DFT results

| Crystal | Space group | Case | Theory | Remark | Result |
|---|---|---|---|---|---|
| the gas-phase reaction Cu(NMe2) → CuH + MeN=CH2 | - | - | transition-state theory on PBE0-D3(BJ) | not checked against measurements | common logarithm of the unimolecular rate coefficient in the high-pressure limit (s⁻¹), 200 °C -2.3; common logarithm of the unimolecular rate coefficient in the high-pressure limit (s⁻¹), 300 °C 0.5; common logarithm of the unimolecular rate coefficient in the high-pressure limit (s⁻¹), 400 °C 2.4 |
| amorphous InGaZnO4 (cooled at 3 K/ps) | - | O atom (bonded to 2 Ga and 1 Zn; 2.86 Å from the defect) at an O vacancy (charge 0; the missing O was bonded to 1 In, 1 Ga and 2 Zn; nearest metals Ga at 1.6 Å, Zn at 1.9 Å, Zn at 2.5 Å, In at 2.5 Å and Ga at 3.5 Å) | LAK on r2SCAN geometries | such values missed their lab check; a learned potential made the glass | ¹⁷O QCC (C_Q) 3.76 MHz |
| gas-phase dissociation Me-amd → CH3NC(CH3)N + CH3 | - | parent molecule: the neutral radical of the N,N'-dimethylacetamidinato ligand | PBE0-D3(BJ)//ωB97X-D3(BJ) | not checked against measurements | 0 K bond dissociation energy 3.13 eV |
| RuH(PF<sub>2</sub>)<sub>2</sub>(PF<sub>3</sub>) adsorbed on the Ru (0001) facet | - | - | RPBE//rev-vdW-DF2 | the same calculation in rev-vdW-DF2 missed its lab check | formation energy w.r.t. Ru(s) + HF(g) + PH<sub>3</sub>(g) + H<sub>2</sub>(g) -5.60 eV |
| cluster of 4 Rh atoms on freestanding single-layer MoS<sub>2</sub> with one S vacancy per 16 top-layer S sites | - | most favorable adsorption geometry found, cluster unreacted with the surface | r2SCAN+rVV10 | this method missed its lab check; each separated part has a vacancy of its own; rests on an intact structure that is metastable against reacting with the surface | island binding energy per atom with respect to well-separated adatoms (> 0 if bound) -0.60 eV; detachment energy of one atom to an isolated adatom -1.02 eV; energy cost of dividing into two surface-bound clusters with 2 and 2 atoms 0.05 eV |
| [Sn(C<sub>6</sub>H<sub>5</sub>N<sub>3</sub>)(OH)(H<sub>2</sub>O)<sub>2</sub>]+ in water | - | distorted seesaw, singlet, ligand bound by 1 ring N, protonated at ring N; ligand, in any protonation state: benzotriazole | B3LYP-D4/C-PCM with no outer waters | - | distance from the most positive H to its bonded O atom 0.972 angstrom; E<sub>ZPE</sub> 443.9 kJ mol⁻¹; number of atoms coordinated to Sn 4 |
| gas-phase reaction cyclo[C(CH(CH3)2)CH2CH2CH(CH3)CH2CH] → cyclo[C(CH(CH3)2)CHCH2CH(CH3)CHCH] + H2 | - | - | transition-state theory on PBE0-D3(BJ) with Lindemann falloff | the same calculation in ωB97M-V missed its lab check on main-group rates | log10(k/s⁻¹) at 300 °C and 100 Pa N<sub>2</sub> -9.8 |
| Ni<sub>2</sub>Al<sub>3</sub> intermetallic | P-3m1 | C hopping between interstitial positions | RPBE on rescaled r2SCAN geometries | not checked against measurements | E<sub>m</sub> (3D diffusion, without ZPE) 0.83 eV; migration energy E<sub>m</sub> for three-dimensional diffusion including r2SCAN ZPE 0.80 eV |
| layered hexagonal (held flat) AlN with Nd on 16.7% of the cation sites | - | stress-free, one quasi-random Al40Nd8N48 cell | r2SCAN+rVV10 | the same calculation in HSE06 missed its lab check; 4f levels left out | theoretical band gap (counting any defect levels) 2.4 eV |
| InN (indium(III) nitride) | - | Fe<sub>i</sub> center | DD-RSH-CAM | an unsure finite-size correction; a lower state may be missing; less sure for a partly filled d or f shell; a charge may not be stable; this method missed its lab check | ε(3+/2+) − E<sub>v</sub> 0.25 eV; E<sub>c</sub> − ε(3+/2+) 0.43 eV |
| intermediate in the aqueous cleavage of the Si-H bond of Si(OSiH3)2(SiH3)-H (a cluster model of silicon's native oxide) by F⁻ | - | 3 further explicit waters, etchant at 1 mol/L, associative path; at this point: adduct | B3LYP-D4/C-PCM | - | d(Si–H) for the bond to the leaving group 1.484 angstrom; internuclear separation R(Si–F) of the new bond 1.822 angstrom; entering group–reaction centre–leaving group bond angle 87 deg |
| GaN (gallium(III) nitride) | - | Si<sub>Ga</sub>-V<sub>Ga</sub> pair, charge +1, spin 3/2, about C1 symmetry, nucleus: Si with 4 N at 1.71 to 1.81 Å, part of the defect, 5.15 Å from the atom with the most spin | r2SCAN on HSE06 geometries | a state with opposed spins is lower; the ground state is unsure; the isotropic part lacks core polarization | A<sub>iso</sub>(²⁹Si) 2.04 MHz; ²⁹Si dipolar hyperfine coupling T (A∥ = a<sub>iso</sub> + 2T) -0.10 MHz |
| the gas-phase oxidative addition Ir(hfac)(CO) + NH3 → IrH(hfac)(NH2)(CO) | - | hfac: hexafluoroacetylacetonate | transition-state theory with Eckart tunneling on PW6B95-D3(BJ)//ωB97X-D3(BJ) | the same calculation in ωB97M-V missed its lab check on rates; in ωB97M-V at 300 °C it's limited by collisions, so only an upper bound; overstated, as the saddle lies below the reactants; may be far slower at low pressure; the pair may be trapped as a complex | common logarithm of the high-pressure limiting rate coefficient in cm³ molecule⁻¹ s⁻¹ at 100 °C -9.3; common logarithm of the high-pressure limiting rate coefficient in cm³ molecule⁻¹ s⁻¹ at 200 °C -9.2; common logarithm of the high-pressure limiting rate coefficient in cm³ molecule⁻¹ s⁻¹ at 300 °C -9.2; common logarithm of the high-pressure limiting rate coefficient in cm³ molecule⁻¹ s⁻¹ at 400 °C -9.3 |
| wurtzite Al<sub>0.75</sub>Sc<sub>0.25</sub>N with 16.7% Ga on the cation sublattice | - | (0001) film biaxially strained by -3%, one Al<sub>28</sub>Sc<sub>12</sub>Ga<sub>8</sub>N<sub>48</sub> SQS, P reversal in 48 f.u., lowest path found, path unconstrained | r2SCAN+rVV10 | - | cell volume per cation at the saddle point 22.30 Å³; c/a ratio at the saddle point 1.678; theoretical band gap (at the transition state) 3.6 eV |
| two-atom system of uncharged Ar and Tc in free space | - | interaction energy as a fraction of the bare internuclear repulsion, lowest state identified | scalar-relativistic r2SCAN | not checked against measurements; r2SCAN's free Tc atom has a configuration that isn't the lowest in CCSD(T) | V(r)/[Z₁Z₂e²/(4πε₀r)] at a separation of 2.6 Å 7.06e-05; V(r)/[Z₁Z₂e²/(4πε₀r)] at a separation of 2.8 Å 3.75e-05; V(r)/[Z₁Z₂e²/(4πε₀r)] at a separation of 3 Å 1.9e-05 |
| La3Pd4Zn4 | Immm | r2SCAN structure, axes a < b < c | PBEsol + Boltzmann transport with a constant mean free path | the same calculation in r2SCAN missed its lab check | low-field ordinary Hall constant at 295 K for a field applied along the a direction (positive if hole-like) -2.06 ×10⁻¹⁰ m³/C; initial slope dρ_H/dB of the ordinary Hall resistivity for B ∥ b at 295 K (negative if electron-like) -0.044 ×10⁻¹⁰ m³/C; ordinary weak-field Hall coefficient at 295 K with the field along the c axis (negative for electron-like carriers) -1.02 ×10⁻¹⁰ m³/C; direction-averaged ordinary low-field Hall coefficient R<sub>H</sub> at 295 K (negative for electrons) -1.04 ×10⁻¹⁰ m³/C |
| the aqueous half-reaction [Ir(OH)6]²⁻ + H⁺ + e⁻ ⇌ [Ir(OH)5(H2O)]²⁻ | - | - | r2SCAN-D4/SMD//B3LYP-D4 with no outer waters | the same calculation in ωB97M-V/SMD missed its lab check; the method's mean absolute error on like measurements is 0.26 V | standard potential E° vs. SHE -0.36 V |
| low quartz (silicon dioxide) | - | Ga<sub>Si</sub>-P<sub>Si</sub> pair, charge -1, spin 1/2, about C1 symmetry, nucleus: O with 1 Si at 1.61 Å and 1 P at 1.70 Å, 1.7 Å from the atom with the most spin | hybrid DFT (HSE06) | this charge is never the stable one | oxygen-17 hyperfine interaction tensor eigenvalue closest to zero -128 MHz; intermediate-magnitude principal value of the ¹⁷O hyperfine tensor -130 MHz; ¹⁷O principal hyperfine coupling constant (largest in magnitude) -212 MHz; core contribution to the ¹⁷O Fermi contact term 20.4 MHz |
| the reaction Al(N(CH3)2)2Br* → Al(N(CH3)2)Br* + N(CH3)2* on Al-terminated Al3Ti(110) | - | - | rev-vdW-DF2 | this method missed its lab check | activation energy from the adsorbed reactant 0.84 eV; TS energy vs. gas-phase reactant -2.02 eV |
| zinc blende cadmium sulphide | F-43m | B<sub>S</sub> center | DD-RSH-CAM | - | minimum B–S interatomic distance in charge state +3 1.82 angstrom; boron displacement from the lattice site in the +3 charge state 3.08 angstrom; minimum B–S interatomic distance in charge state +1 1.82 angstrom; boron displacement from the lattice site in the +1 charge state 2.91 angstrom; minimum B–Cd interatomic distance in charge state -1 2.26 angstrom; boron displacement from the lattice site in the -1 charge state 0.08 angstrom |
| AlN(10-10) with adsorbed NH<sub>2</sub> (one per top Al) and H (one per top N) | - | reaction N-H* + AlEt3 → N-AlEt2* + C2H6 (first ligand exchange), cell cross-section 0.93 nm² parallel to the surface | r2SCAN+rVV10 | - | zero-point vibrational energy (ZPVE) correction to the barrier height, measured from the adsorbed state -0.06 eV; difference in zero-point energy between the transition state and the separated reactants -0.07 eV; change in zero-point energy on adsorption, before reaction 0.00 eV; ZPE(separated products) − ZPE(separated reactants) 0.06 eV |
| gas-phase reaction SnMe3(OiPr) → SnMe3 + OiPr | - | - | a collision-limit estimate on r2SCAN-D4//PBE0-D3(BJ) | not checked against measurements | maximum possible log10 k∞ at 200 °C, k∞ in s⁻¹ -16.8; maximum possible log10 k∞ at 300 °C, k∞ in s⁻¹ -10.5; maximum possible log10 k∞ at 400 °C, k∞ in s⁻¹ -6.1 |
| the reaction Co(CO)4(g) → Co(s) + 2 C(s) + 2 CO2(g) | - | - | rev-vdW-DF2 | this method missed its lab check, putting depositions too far uphill | reaction energy (electronic) -2.71 eV; Gibbs free energy change at 200 °C for gaseous reactants and products each at 1 bar -2.78 eV; Gibbs free energy change at 300 °C for gaseous reactants and products each at 1 bar -2.80 eV; Gibbs free energy change at 400 °C for gaseous reactants and products each at 1 bar -2.82 eV |
| layered hexagonal (held flat) AlN with Zn on 16.7% of the cation sites and Ta on 8.33% of the cation sites | - | stress-free, one quasi-random Al36Zn8Ta4N48 cell | HSE06 on r2SCAN+rVV10 geometries | this method missed its lab check | theoretical band gap (counting any defect levels) 1.8 eV |